DFT results

mBJ run on Al3 As1 P2 (P3m1) finished: electron effective mass m* = 0.37 m0
DFT-PBEsol run on Cd7 S8 Zn1 (P3m1), +1.6% equibiaxial strain in (11-20), other strain components zero finished: electron effective mass m* = 0.12 m0
r2SCAN+D3(BJ) run on In2SeS (P-6m2), -2% biaxial strain in the (0001) plane finished: electron effective mass m* = 0.17 m0
PBE+D3(BJ) run on MgCd2HgTe4 (Cm), -2.4% uniaxial strain along [001] finished: electron effective mass m* = 0.07 m0
DFT-PBE run on Al1 La1 Lu2 O6 (Amm2) finished: electron effective mass m* = 0.52 m0
DFT (LDA) run on paraelectric lead bismuth niobate finished: electron effective mass m* = 0.41 m0
DFT-PBEsol run on Ba2 F12 Ta1 Y1 (C222), uniaxial [010] strain of +1% (remark: doubtful: the differences between the cells may be largely numerical noise or rounding) finished: electron effective mass m* = 7.00 m0
DFT (LDA) run on potassium telluride (Fm-3m) finished: electron effective mass m* = 0.28 m0
DFT-PBE run on Ge1 Hf1 O8 Ti1 Zr1 (I-4) finished: electron effective mass m* = 2.36 m0
rev-vdW-DF2 run on Pb4 Se4 Sn1 Te1 (R3m) (remark: doubtful: the gap is so narrow that the bands may be inverted) finished: electron effective mass m* = 0.11 m0
DFT-r2SCAN run on cubic SrSnO3 (Pm-3m), at 8 GPa finished: electron effective mass m* = 0.25 m0
PBE+D3(BJ) run on hexagonal lanthana (P-3m1), uniaxial [0001] strain of +2% finished: electron effective mass m* = 1.47 m0